Computed values

PET-OMAD-S (machine-learned potential) run on Ge11Si [Cm, No. 8], +0.5% biaxial strain parallel to (010) finished: volume = 23 A^3/atom
PET-OMat-S (machine-learned potential) run on Ta6AsP5 [P-62m, No. 189], +3% [0001] uniaxial strain finished: volume = 16 A^3/atom
revTPSS run on Al4P2AsSb [Pmm2, No. 25], at p = 8 GPa finished: volume = 21 A^3/atom
MACE-MPA-0 (machine-learned potential) run on Sc5AlN6 [P-3m1, No. 164] finished: volume = 11 A^3/atom
PET-OMat-S (machine-learned potential) run on CaBe2Ge2-type SrPt2As2, -2.4% biaxial strain parallel to (100) finished: volume = 20 A^3/atom
GGA-PBE run on PtPdF8 [C2, No. 5], -1% [100] uniaxial strain finished: volume = 14 A^3/atom
PBE+D3(BJ) run on AgYF2I2 [R3m] finished: volume = 27 A^3/atom
GGA-PBE run on Ta2S5 [Cmmm, No. 65] finished: volume = 24 A^3/atom